Simulation summary

formula	symmetry	system	method	remark	formation energy [eV per atom]
monoclinic ordered Sr₂.₅Ca₀.₅Ag₂Hg	C2/m	-	HSE06	-	-0.31
orthorhombic WYN₃	Cmcm	-	optB88-vdW	-	-1.35
tetragonal InB₃N₄	P4̄m2	-	mBEEF	-	-0.52
tetragonal Al₅Rh₄Ni	P4/m	-	LAK	doubtful: it includes the strain energy of another functional's geometry	-1.00
monoclinic Au₃Li₃HF₅	Cm	-	PBEsol	-	-1.60
LaCoIn5	P4/mmm	-	r2SCAN+rVV10	-	-0.35
Cs4SSe	R-3m	-	LDA	doubtful: it includes the strain energy of another functional's geometry	-1.13
rhombohedral ordered Na₀.₅Li₀.₅CoO₂	R3̄m	1/1 SL	r2SCAN	-	-1.67
tetragonal CdZn₂MgCa	I4̄m2	-	SG4	-	-0.17
rhombohedral MnTlF₆	R3̄	-	rMS-RPBEl	doubtful: it includes the strain energy of another functional's geometry	-1.94
trigonal Pt₂NbSe₃Te₃	P3m1	-	rev-vdW-DF2	-	-0.39
orthorhombic HfAg₂Cs₂Se₄	C222	-	MACE-MPA-0 (machine-learned potential)	-	-1.01
rhombohedral ordered Mg₀.₂₅Hg₀.₂₅Zn₀.₅S	R3m	-	PET-OMat-S (machine-learned potential)	-	-0.77
trigonal TlRbS	P3m1	-	LDA	-	-0.77
trigonal Hg₂CdTe₃	P3m1	-	r2SCAN+D3(BJ)	doubtful: it includes the strain energy of another functional's geometry	-0.28
hexagonal Ga₂NiHf₆	P6̄2m	-	optB86b-vdW	doubtful: it includes the strain energy of another functional's geometry	-0.40
monoclinic MoHfSe₄	C2/m	-	LDA	doubtful: it includes the strain energy of another functional's geometry	-0.77
hexagonal Ta₆As₅P	P6̄2m	-	HSE06	-	-0.79
In2NP	R3m	-	LDA	-	-0.04
trigonal ordered HgS₀.₂₅Te₀.₇₅	P3m1	-	PBEsol	-	-0.12
monoclinic Ti₃SnS₈	C2/m	-	HSE06+D3(BJ)	-	-1.29
rhombohedral Al₂AuBa₂	R3̄m	-	MACE-MPA-0 (machine-learned potential)	-	-0.37
tetragonal SnAg₂MgTe₄	I4̄2m	-	vdW-DF	doubtful: it includes the strain energy of another functional's geometry	-0.25
trigonal Hg₂Cd₄STe₅	P3m1	-	AM05	-	-0.32